- HgO$_4$Pb$_2$Pd in P4/mmm, tetragonal: DFT-PBE (remark: doubtful: it includes the strain energy of another functional's geometry) E$_{form}$ -0.57 eV/atom